Simulation summary

At the LDA level, the (100) face of titanium dioxide-B (11.5 Å film) shows a valence band maximum below the vacuum level of 7.82 eV. Measurements on TiO2 (anatase, I41/amd) find an ionisation energy of 7.3 eV (valence band maximum relative to vacuum). At the PBEsol level, the (100) face of KLaHf₂O₆ in I-42m (5.7 Å film) shows a valence band maximum below the vacuum level of 5.29 eV. According to r²SCAN, the (010) face of SnSiO₄ in P2₁2₁2 (4.9 Å film) has a valence band maximum below the vacuum level of 8.43 eV. According to HSE06@PBE, a 2D sheet of SnSSe in C2/m (3 layers) has a valence band maximum below the vacuum level of 6.54 eV. At the r²SCAN level, the (010) face of shcherbinaite (vanadium pentoxide) (5.8 Å film) shows a valence band maximum below the vacuum level of 6.92 eV. At the r²SCAN level, the (110) face of LuAuSn in F-43m (4.7 Å film) shows a valence band maximum below the vacuum level of 3.91 eV. According to PBEsol, a 2D sheet of Bi₄Sb₄Se₇STe₄ (remark: doubtful) has a valence band maximum below the vacuum level of 5.61 eV. At the PBE level, the (0001) surface of K3P in P63/mmc (20.3 Å film) shows a valence band maximum below the vacuum level of 2.10 eV.